Formula  Symmetry  Case  Method  Result
Cu<sub>2</sub>GeTeS<sub>2</sub>  Cc  -  DFT-HSE06  computed E<sub>g</sub>^dir 1.25 eV; computed fundamental gap including spin–orbit effects 1.14 eV
Y-Zr-Bi compound YZrBi  I4/mmm  -  r²SCAN+rVV10  net magnetic moment μ 0.00 μB/atom
La3CdAlS7  P63  -  DFT-r2SCAN  formation energy per atom -1.99 eV per atom
palladium fluoride (Pd<sub>2</sub>F<sub>5</sub>)  P-1  -  DFT-r2SCAN  crystal density 5.49 g/cm^3; decomposition energy (negative if stable) 40 meV per atom; energy of cohesion 3.21 eV per atom
NaAl(SO4)2  C2/m  -  DFT-r2SCAN  formation energy per atom -2.02 eV per atom
Ba<sub>2</sub>Ag(PO<sub>4</sub>)<sub>2</sub>  C2/m  -  r²SCAN+rVV10  cell volume per atom 16.4 Å³/atom
NaMg2Si3O8(OH)  P-1  -  TASK  computed energy difference ΔE<sub>g</sub> between the smallest direct and fundamental band gaps in TASK 0.01 eV
silver mercury tin selenide (Ag<sub>4</sub>Hg<sub>3</sub>Sn<sub>2</sub>Se<sub>9</sub>)  P1  -  DFT-r2SCAN  net magnetic moment μ 0.00 μB/atom
MgMn2(PO4)2  P-1  -  r²SCAN+U  cell volume per atom 12.1 Å³/atom
Ag2SnSe2S  Cmc21  -  DFT-r2SCAN  ion-clamped dielectric constant (r²SCAN) 9.41
GaGeO3  P-31m  neutral Ga vacancy, Ga-rich  DFT-r2SCAN  formation energy E<sub>f</sub> 9.68 eV
Ru-Rh compound RuRh<sub>8</sub>  I4/mmm  single palladium impurity atom  DFT-r2SCAN  enthalpy of solution of Pd substituting for Ru 0.47 eV; E<sub>sol</sub>(Pd_Ru) at the solubility limit 0.47 eV; ΔV per Pd-for-Ru substitution 1.3 Å3